Calculated properties

formula & case & method & remark & result \\
\hline
one Mg atom on free-standing monolayer 1T-HfS2 with one S vacancy in the upper face & where it lands from below & r2SCAN+rVV10 & - & electrons lost by Mg according to Bader charge analysis 1.68 e; μ_Mg (Hirshfeld) 0.01 μB; total spin magnetic moment 2 μB; shortest magnesium–sulfur distance 2.34 Å \\
reaction Ir(acac)(CO)2* + H* → Ir(CO)2* + Hacac* on Ir(111) & Hacac: acetylacetone (enol), acac: acetylacetonate & harmonic transition-state theory on r2SCAN+rVV10//rev-vdW-DF2 & the same calculation in rev-vdW-DF2 missed its lab check on barriers; the saddle is only one stage's, and another may be higher; DFT didn't follow the whole path; the saddle is mainly another motion than the bond's breaking & log10 of the forward rate constant in s⁻¹ at 200 °C, per site at unit coverages -5.2; log10 of the forward rate constant in s⁻¹ at 300 °C, per site at unit coverages -2.0; log10 of the forward rate constant in s⁻¹ at 400 °C, per site at unit coverages 0.2; log10 of the reverse reaction rate per site in s⁻¹ at unit coverages and 300 °C 3.1 \\
H on O's site in a stack of monoclinic HfO2(010) between TiN(001) electrodes & 1.8 Å from the electrode's outer plane at interface 1, at a site bonded to 3 Hf + 1 Ti, 9.4×10¹³ per cm² & r2SCAN & one site in one model & Bader charge transfer from defect to electrode, in electrons gained by the electrode 0.46; nearest-neighbor distance of the H atom, to Ti 1.92 Å; Bader effective charge of the H atom (negative = electrons gained) -0.62 e \\
amorphous Si3N4 film surface with NH2 and NH site densities of 4.3 and 4.3 nm⁻², respectively & reaction N-H* + MoO2Cl2 → N-MoO2Cl* + HCl at a full inhibitor layer of pinacolborane (bound by HBpin + H* → BC6H12O2* + H2; 1.7 per nm²), less one molecule per cell,, 1.16 nm² cell, gas at 10 Pa & transition-state theory on r2SCAN+rVV10 & not checked against measurements; its edge-sharing tetrahedra may be unusually reactive; one patch of a glass that a learned potential made; the slab has a lower form; with estimated vibrations & Arrhenius parameter E_a for the rate constant from the adsorbed state at 400 °C 1.31 eV; log10 of the frequency factor for reaction of the adsorbed molecule in s⁻¹ at 400 °C 13.2; log10(k/s⁻¹) from the adsorbed state at 400 °C 3.4; common logarithm of the rate coefficient for the reverse process (per second) at 400 °C 10.3; −k_B d ln k_des/d(1/T) of the gaseous product at 400 °C 0.49 eV; log10 of the pre-exponential factor for product desorption in s⁻¹ at 400 °C 15.3 \\
bare Ru(0001) & reaction [C3H7O]* + HfCp(NMe2)3 → NMe2* + [C3H7O]Hf(C5H5)(NMe2)2 (HfCp(NMe2)3 = (cyclopentadienyl)tris(dimethylamido)hafnium) at a full inhibitor layer of isopropanol (bound by iPrOH → C3H7O* + ½ H2; 3.8 per nm²), 1.57 nm² cell & r2SCAN+rVV10 & not checked against measurements; an unconfirmed saddle & apparent barrier (transition state vs. separated reactants) 1.20 eV; transition-state energy relative to the adsorbed state 1.87 eV \\
Si_ad on Lu/Si-terminated LuSi(001) (CrB prototype) & ideal cut & RPBE + transition-state theory with r2SCAN vibrations & the same calculation in r2SCAN missed its lab check on pure metals' adatoms; this ideal face wouldn't be stable in equilibrium & log10 D_defect (cm²/s) at 300 °C, ∥ [100] -13.5 \\
amorphous Al2O3 surface bearing 7.2 OH groups per nm² & tricarbonyl(2,3-dimethylbutadiene)ruthenium adsorbed, 1.11 nm² cell & r2SCAN+rVV10 & one patch of a glass that a learned potential made; the slab has a lower form & closest approach of the molecule's O to any surface Al atom 2.49 Å; sum of the Bader net atomic charges over the adsorbed molecule 0.01 e \\
gaseous Co(HCOO)(CO)3 & - & ωB97X-D3(BJ) & - & electric dipole moment 2.67 D \\